Calculated properties

formula  symmetry  case  method  remark  result
Ba5Pd2Bi  Fmmm, No. 69  neutral antisite bismuth on the palladium sublattice (BiPd), 32 atoms per supercell, pure elements as reference  r2SCAN+SOC  doubtful: it includes the strain energy of another functional's geometry  energy of formation -1.46 eV
Cr2ZrS4  C2/m, No. 12  (001) surface, d_slab = 5.4 Å  BEEF-vdW  doubtful: it includes the strain energy of another functional's geometry  specific surface energy 0.40 J/m2
Pt5B2  C2/c, No. 15  -  DFT-LDA  -  D(E) averaged from about 0.4 eV below to about 0.4 eV above EF 0.376 states/eV per atom
BaPd3Ga2  P6/mmm, No. 191  neutral missing gallium atom (VGa), periodic cell with 36 atoms  HSE06 hybrid DFT  -  D(E) averaged from about 0.4 eV below to about 0.4 eV above EF 0.251 states/eV per atom
Zr3Ag5  -  (110) film, about 7 Å thick, with Au for the outermost Ag  DFT (PBEsol)  -  average distance from each atom to its closest neighbor 2.823 angstrom; thickness excluding van der Waals radii 4.823 angstrom
In2AuCoSb2  R-3m, No. 166  (11-20) surface, d_slab = 8.9 Å  TM  -  E_vac − EF 4.46 eV
CsRb3Cu2As2  Pm, No. 6  tin replacing arsenic (SnAs) (9-fold site), Sn doping level: 25%  PBEsol+U  -  net spin magnetisation per cell 1 μB; largest local spin magnetic moment μ_spin 0.298 μB
Y3AsS2  Immm, No. 71  (100) surface, d_slab = 7.9 Å  HSE06 hybrid DFT  doubtful: it includes the strain energy of another functional's geometry  specific surface energy 1.22 J/m2
Sn4GeSSe9  Cm  sheet, 1 layer  DFT-LDA  doubtful: it includes the strain energy of another functional's geometry  ΔHf -0.26 eV/atom
TaMn2Ge  P4/mmm  -  DFT-LDA  -  D(E) averaged from about 0.4 eV below to about 0.4 eV above EF 0.917 states/eV per atom; largest local spin magnetic moment μ_spin 0.461 μB
CaRh2Ge2  P4/nmm, No. 129  -  DFT (PBEsol)  -  compression modulus 130 GPa
Cu3SbTe4  Fmm2, No. 42  -  DFT (PBEsol)  doubtful: the k-mesh, or the interpolation on it, may be too coarse  lattice constant a 8.499 angstrom; unit-cell parameter b 8.528 angstrom
Pd2Co2Ni2SiGe2  Pm  -  r2SCAN meta-GGA  -  ΔHf -0.31 eV/atom
Li9BiSb2  Immm, No. 71  (001) surface, d_slab = 13.9 Å  LAK  -  IP 3.69 eV
In2Te  P-3m1, No. 164  bismuth replacing tellurium (BiTe), on 1 of 9 sublattice sites  r2SCAN meta-GGA  -  lattice constant a 4.394 angstrom; c lattice constant 5.519 angstrom; average distance from the dopant site to its 6 nearest neighbors 3.122 angstrom; relative change in volume per atom -0.944 %
Hf4GaSnN2  P-6m2, No. 187  niobium replacing hafnium (NbHf) (site 2 of 2), on 1 of 16 sublattice sites  r2SCAN meta-GGA  -  energy of substitution 0.86 eV